First-principles data

[PBEsol] ZnIr₃W₂ (space group P4/mmm): incompressibility = 299 GPa